H-covered (000$\bar{1}$) surface of GaN, neutral Ca atom on Ga's site, H-covered to 0.75 monolayer, 1.05 nm² periodic surface cell | r2SCAN+rVV10 (remark: this method missed its lab check; includes a rearrangement of the surface; may include the trapping of the dopant's carrier; the polar slab has an unscreened field) | energy of the atom in the fourth layer relative to the sixth layer -0.31 eV